Computed values

With DFT-PBE, we obtain for Ge5 N8 Si1 (#6) (sheared by +2.25% between the [010] and [001] axes) a mean electron effective mass of 0.27 m_e.

With rev-vdW-DF2, we obtain for h-BN (P63/mmc) (-0.8% uniaxial strain along [11-20]) (remark: doubtful: the cell may not be fully relaxed) a mean electron effective mass of 0.52 m_e.

With DFT-r2SCAN, we obtain for cubic rubidium tribromoplumbate (#221) a mean electron effective mass of 0.22 m_e.

With DFT-PBEsol, we obtain for MgZn5Te6 (R3) a mean electron effective mass of 0.10 m_e.

With DFT-PBE, we obtain for Al2 As5 Ga3 (#119) a mean electron effective mass of 0.05 m_e.

Calculations on Ca1 O6 Pb1 Ti1 Zr1 (#25) with DFT-PBE (remark: doubtful) yield a mean electron effective mass of 0.82 m_e.

With DFT-PBE, we obtain for Ta2O5 (Pmmn) (-0.5% biaxial strain in the (010) plane) a mean electron effective mass of 0.44 m_e.

With DFT-PBEsol, we obtain for Ca1 O6 Sr1 Zr2 (#123) a mean electron effective mass of 0.49 m_e.

Calculations on Ge1 O8 Si1 Zr2 (#82) (-2% axial strain in the [100] direction) with DFT (LDA) (remark: doubtful) yield a mean electron effective mass of 1.60 m_e.

Calculations on pyrochlore La2Ti2O7 (Fd-3m) (+2% biaxial strain in the (001) plane) with DFT-PBE yield a mean electron effective mass of 0.93 m_e.

Calculations on Ba1 O6 Pb1 Zr2 (#38) (-1% biaxial strain parallel to (100)) with GLLB-SC yield a mean electron effective mass of 0.83 m_e.

With DFT-PBEsol, we obtain for Br1 Pb1 S2 Sb1 (#12) (-1% axial strain in the [100] direction) a mean electron effective mass of 0.31 m_e.